First-principles data

- IrF6(a) → IrF5(a) + F(a) on the Ir(211) surface with a preadsorbed silicon density of 3.7 atoms/nm², surface cell area 1.09 nm²: r²SCAN+rVV10//rev-vdW-DF2 (remark: the same calculation in rev-vdW-DF2 missed its lab check on clean surfaces' barriers; further bonds break past the saddle) transition-state energy referenced to the vapour-phase reactant -4.75 eV
- the reaction Ru(C2H5)Cp(CO)2* → Ru(cyclo[CCHCHCHCH])(C2H5)(CO)2* + H* on Ru(10-15) precovered with 4.1 C2H5 per nm², 1.69 nm² cell: optB88-vdW//rev-vdW-DF2 (remark: the same calculation in rev-vdW-DF2 missed its lab check on clean surfaces' barriers; the barrier may be far too high, as the path may not begin at the reactant's lowest pose; any barrier to entering the layer is left out) transition-state energy referenced to the vapour-phase reactant -1.18 eV
- reaction MoH2Cp2* → MoHCp2* + H* on Mo(110): r²SCAN+rVV10//rev-vdW-DF2 (remark: the same calculation in rev-vdW-DF2 missed its lab check; it probably has a faster way to split) transition-state energy referenced to the vapour-phase reactant -4.88 eV
- the reaction Rh(hfac)(CO)2* → Rh(CO)2* + hfac* on Rh(111) precovered with 11.4 Al per nm², 1.57 nm² cell, hfac: hexafluoroacetylacetonate: r²SCAN+rVV10//rev-vdW-DF2 (remark: the same calculation in rev-vdW-DF2 missed its lab check on clean surfaces' barriers; the layer has a lower arrangement that the search missed; the surface itself rearranges; the search may have missed a lower arrangement of the layer; the slab's lower magnetic state isn't used) transition-state energy referenced to the vapour-phase reactant -5.55 eV